First-principles data

LC-ωPBE-D3(BJ)/SMD//B3LYP-D4 run on aqueous-phase Ge–F hydrolysis of Ge(OH)3-F by H2O, associative route in pure H₂O, 3 explicit waters in addition to the reactants (remark: this method missed its lab check) finished: activation free energy at 25 °C (largest rise from the reactants or any earlier minimum) = 41.8 kJ mol⁻¹, log10 of the pseudo-first-order Eyring rate constant per bond in s⁻¹ at 25 °C in pure water = 5.5
ωB97M-V/SMD//B3LYP-D4 run on Si–Si cleavage step in silicon wet etching by aqueous HO2⁻ (cluster model Si(SiH3)F2-SiH3, no O–O cleavage), plus 3 explicit H2O, etchant conc. 1 M, proceeding associatively (remark: this method missed its lab check; rough, as its top isn't a saddle) finished: Gibbs free energy of activation ΔG‡ at 25 °C for the greatest climb from the reactants or any previously reached minimum (whether or not on the path) = 69.4 kJ mol⁻¹, log10 k (Eyring, per bond, k in s⁻¹, 25 °C, 1 M etchant) = 0.6, dilute-limit log k at 25 °C (k = second-order Eyring rate constant per bond in M⁻¹ s⁻¹) = 9.6
PBE0-D3(BJ)/SMD//B3LYP-D4 run on aqueous acid attack by H3O⁺ on cluster-modeled low-k organosilicate (Si(CH3)2F-OSiH3) with hydrolytic Si-O bond rupture, plus 3 explicit H2O, etchant conc. 1 M, proceeding associatively (remark: this method missed its lab check; probably too high, as the hydronium must stay beside the bond) finished: activation free energy at 25 °C (largest rise from the reactants or any earlier minimum) = 99.4 kJ mol⁻¹, log10 k (Eyring, per bond, k in s⁻¹, 25 °C, 1 M etchant) = -4.6
ωB97M-V/SMD//B3LYP-D4 run on aqueous oxidation of the Ge-Ge bond of GeH(GeH3)(SiH3)-GeH3 (a cluster model of SiGe) by HO2⁻, one-step oxidation, [etchant] = 1 M, 3 extra explicit H2O (remark: this method missed its lab check; probably too high, as this functional overestimates saddles with a long O-O bond; ωB97M-V's barriers for Ge and SiGe are far above those from measured etch rates) finished: activation free energy at 25 °C (largest rise from the reactants or any earlier minimum) = 122.4 kJ mol⁻¹, log10 k (Eyring, per bond, k in s⁻¹, 25 °C, 1 M etchant) = -8.6, dilute-limit log k at 25 °C (k = second-order Eyring rate constant per bond in M⁻¹ s⁻¹) = -8.6
PBE0-D3(BJ)/SMD//B3LYP-D4 run on H2O2-mediated Si–O bond scission in the SiO2 model cluster Si(OH)F2-OSiH3 in water without cleavage of the etchant's O–O bond, 1 M etchant, 3 more waters treated explicitly, associative channel, distinct from the lowest-lying path found (remark: this method missed its lab check) finished: activation free energy at 25 °C (largest rise from the reactants or any earlier minimum) = 72.8 kJ mol⁻¹
LC-ωPBE-D3(BJ)/SMD//B3LYP-D4 run on the aqueous cleavage of the Si-N bond of SiF3-NHSiH3 (a cluster model of silicon nitride) by H2F3⁻, 3 further explicit waters, etchant at 1 mol/L, associative path (remark: this method missed its lab check; ωB97M-V's Si-N barriers are far below those from measured etch rates) finished: activation free energy at 25 °C (largest rise from the reactants or any earlier minimum) = 43.0 kJ mol⁻¹, log10 k (Eyring, per bond, k in s⁻¹, 25 °C, 1 M etchant) = 5.3
PBE0-D3(BJ)/SMD//B3LYP-D4 run on water attack on cluster-modeled GaAs (Ga(OH)2(H2O)-AsH2) with Ga-As bond rupture in aqueous solution, hydrolysis in pure H₂O, 6 explicit waters in addition to the reactants (remark: this method missed its lab check; the metal has fewer neighbors than in many solids, so may react far more easily than its film; the metal may hold too few waters; ωB97M-V's barriers on metals are below measured ones) finished: activation free energy at 25 °C (largest rise from the reactants or any earlier minimum) = 69.6 kJ mol⁻¹, log10 of the pseudo-first-order Eyring rate constant per bond in s⁻¹ at 25 °C in pure water = 0.6
ωB97M-V/SMD//B3LYP-D4 run on the aqueous cleavage of the Sc-N bond of Sc(OH)2(H2O)-NHSc(OH)2(H2O) (a cluster model of ScN) by OH⁻, 3 further explicit waters, etchant at 1 mol/L, hydrolysis (remark: this method missed its lab check; the metal has fewer neighbors than in many solids, so may react far more easily than its film; the metal may hold too few waters; ωB97M-V's barriers on metals are below measured ones; forms with a further bridge, which can be much lower, were left out) finished: activation free energy at 25 °C (largest rise from the reactants or any earlier minimum) = 44.0 kJ mol⁻¹, log10 k (Eyring, per bond, k in s⁻¹, 25 °C, 1 M etchant) = 5.1
LC-ωPBE-D3(BJ)/SMD//B3LYP-D4 run on Ge–H oxidation in Ge(SiH3)3–H (SiGe model cluster) by HO2⁻(aq), one-step oxidation, [etchant] = 1 M, 3 extra explicit H2O (remark: this method missed its lab check; ωB97M-V's barriers for Ge and SiGe are far above those from measured etch rates) finished: activation free energy at 25 °C (largest rise from the reactants or any earlier minimum) = 150.6 kJ mol⁻¹, log10 k (Eyring, per bond, k in s⁻¹, 25 °C, 1 M etchant) = -13.6
PBE0-D3(BJ)/SMD//B3LYP-D4 run on breaking of the Si–O bond by aqueous H3PO4 in a Si(NH2)3-OSiH3 cluster representing silicon oxynitride, 1 M etchant, 3 more waters treated explicitly, associative channel, distinct from the lowest-lying path found (remark: this method missed its lab check) finished: activation free energy at 25 °C (largest rise from the reactants or any earlier minimum) = 113.5 kJ mol⁻¹
PBE0-D3(BJ)/SMD//B3LYP-D4 run on aqueous cleavage of the Si-O bond of Si(OH)2-O in the ring Si(OH)2O(Si(OH)2O)2 (a cluster model of strained SiO2) by water, associative route in pure H₂O, 3 explicit waters in addition to the reactants (remark: this method missed its lab check) finished: activation free energy at 25 °C (largest rise from the reactants or any earlier minimum) = 86.5 kJ mol⁻¹, log10 of the pseudo-first-order Eyring rate constant per bond in s⁻¹ at 25 °C in pure water = -2.4
LC-ωPBE-D3(BJ)/SMD//B3LYP-D4 run on aqueous oxidation of the Si-Si bond of Si(SiH3)2(OH)-SiH3 (a cluster model of silicon) by H2O2 with F⁻, 3 further explicit waters, etchant at 1 mol/L, its parts already together, an alternative to the lowest path found, multistep oxidation (remark: this method missed its lab check) finished: activation free energy at 25 °C (largest rise from the reactants or any earlier minimum) = 108.8 kJ mol⁻¹
ωB97M-V/C-PCM//B3LYP-D4 run on the aqueous cleavage of the Si-N bond of Si(CH3)(NH2)2-NHSiH3 (a cluster model of SiCN) by H3PO4, 3 further explicit waters, etchant at 1 mol/L, associative path (remark: this method missed its lab check; probably overstates the barrier, as another protonated group would leave first; ωB97M-V's Si-N barriers are far below those from measured etch rates) finished: activation free energy at 25 °C (largest rise from the reactants or any earlier minimum) = 74.4 kJ mol⁻¹, log10 k (Eyring, per bond, k in s⁻¹, 25 °C, 1 M etchant) = -0.2
LC-ωPBE-D3(BJ)/SMD//B3LYP-D4 run on aqueous oxidation of the Si-H bond of SiH-H on an edge of a ten-atom cage cut from silicon and capped with H, as on a (100) face (a cluster model of silicon) by H2O2, 3 more waters included explicitly, 1 mol dm⁻³ etchant, oxidation proceeds stepwise (remark: this method missed its lab check) finished: activation free energy at 25 °C (largest rise from the reactants or any earlier minimum) = 158.4 kJ mol⁻¹, log10 k (Eyring, per bond, k in s⁻¹, 25 °C, 1 M etchant) = -14.9
ωB97M-V/C-PCM//B3LYP-D4 run on wet-etch step in which aqueous OH⁻ breaks the Si-O bond of the SiO2 cluster model SiF3-OSi(OH)3, plus 3 explicit H2O, etchant conc. 1 M, proceeding associatively (remark: this method missed its lab check) finished: activation free energy at 25 °C (largest rise from the reactants or any earlier minimum) = 77.0 kJ mol⁻¹, log10 k (Eyring, per bond, k in s⁻¹, 25 °C, 1 M etchant) = -0.7
ωB97M-V/C-PCM//B3LYP-D4 run on Si-N cleavage reaction in the SiN_x wet etch by aqueous HCl (model cluster Si(NHSiH3)2F-NHSiH3), 3 additional explicit water molecules, 1 M preassociated etchant, alternative associative pathway, not the lowest path found (remark: this method missed its lab check; ωB97M-V's Si-N barriers are far below those from measured etch rates) finished: activation free energy at 25 °C (largest rise from the reactants or any earlier minimum) = 60.8 kJ mol⁻¹
r2SCAN-D4/SMD//B3LYP-D4 run on aqueous cleavage of the Hf-N bond of Hf(NH2)3-NHHf(NH2)3 (a cluster model of a nitrogen-rich nitride of Hf) by HF2⁻, microsolvated by 3 additional H2O, etchant at 1 M, associative route (new group binds the metal first), not the lowest identified (remark: this method missed its lab check; the metal has fewer neighbors than in many solids, so may react far more easily than its film; the metal may hold too few waters; ωB97M-V's barriers on metals are below measured ones; forms with a further bridge, which can be much lower, were left out) finished: activation free energy at 25 °C (largest rise from the reactants or any earlier minimum) = 42.2 kJ mol⁻¹
ωB97M-V/C-PCM//B3LYP-D4 run on oxidation of the Ge-Sn bond in the GeSn cluster model GeF3-SnH3 by aqueous peracetic acid, extra explicit H2O: 3, etchant: 1 mol/L, path: alternative to lowest found, mechanism: multistep oxidation (remark: this method missed its lab check; rough, as a constrained structure stands in for a saddle) finished: activation free energy at 25 °C (largest rise from the reactants or any earlier minimum) = 85.6 kJ mol⁻¹
PBE0-D3(BJ)/SMD//B3LYP-D4 run on Ge–O bond cleavage in GeCl2(OH)-OGeH3 (a cluster model of GeO2) by HCl in aqueous solution, 1 M pre-complexed etchant, +3 explicit H2O, associative route (remark: this method missed its lab check) finished: activation free energy at 25 °C (largest rise from the reactants or any earlier minimum) = 44.6 kJ mol⁻¹, log10 of the pseudo-first-order Eyring rate constant per bond in s⁻¹ at 25 °C and 1 mol/L preassociated etchant = 5.0
r2SCAN-D4/SMD//B3LYP-D4 run on reaction in which H2O2 in water oxidizes the germanium–silicon bond of the SiGe model cluster Ge(SiH3)(OH)2-SiH3, 6 more waters included explicitly, 1 mol dm⁻³ etchant, oxidation proceeds stepwise (remark: this method missed its lab check; ωB97M-V's barriers for Ge and SiGe are far above those from measured etch rates) finished: activation free energy at 25 °C (largest rise from the reactants or any earlier minimum) = 62.4 kJ mol⁻¹, log10 k (Eyring, per bond, k in s⁻¹, 25 °C, 1 M etchant) = 1.9
LC-ωPBE-D3(BJ)/SMD//B3LYP-D4 run on hydrolytic scission of the Si–N linkage of Si(NH2)3-NHSiH3, a molecular model of silicon nitride, facilitated by F⁻ in aqueous medium, plus 3 explicit H2O, etchant conc. 1 M, proceeding associatively (remark: this method missed its lab check; ωB97M-V's Si-N barriers are far below those from measured etch rates) finished: activation free energy at 25 °C (largest rise from the reactants or any earlier minimum) = 82.3 kJ mol⁻¹, log10 k (Eyring, per bond, k in s⁻¹, 25 °C, 1 M etchant) = -1.6
LC-ωPBE-D3(BJ)/SMD//B3LYP-D4 run on aqueous oxidation of the Si-H bond of Si(OSiH3)3-H (a cluster model of silicon's native oxide) by H2O2 with HF, +3 explicit H2O, [preassociated etchant] = 1 M, stepwise oxidation (remark: this method missed its lab check) finished: activation free energy at 25 °C (largest rise from the reactants or any earlier minimum) = 142.8 kJ mol⁻¹, log10 of the pseudo-first-order Eyring rate constant per bond in s⁻¹ at 25 °C and 1 mol/L preassociated etchant = -12.2
ωB97M-V/SMD//B3LYP-D4 run on the aqueous cleavage of the Si-N bond of Si(NH2)3-NHSiH3 (a cluster model of silicon nitride) by HF2⁻, 3 further explicit waters, etchant at 1 mol/L, an alternative to the lowest path found, associative path (remark: this method missed its lab check; ωB97M-V's Si-N barriers are far below those from measured etch rates) finished: activation free energy at 25 °C (largest rise from the reactants or any earlier minimum) = 75.0 kJ mol⁻¹
r2SCAN-D4/SMD//B3LYP-D4 run on the aqueous cleavage of the Si-O bond of Si(NH2)3-OSiH3 (a cluster model of silicon oxynitride) by water (helped by H3PO4), 3 further explicit waters, etchant at 1 mol/L, associative path (remark: this method missed its lab check; probably overstates the barrier, as another protonated group would leave first) finished: Gibbs free energy of activation ΔG‡ at 25 °C for the greatest climb from the reactants or any previously reached minimum (whether or not on the path) = 92.8 kJ mol⁻¹, log10 k (Eyring, per bond, k in s⁻¹, 25 °C, 1 M etchant) = -3.5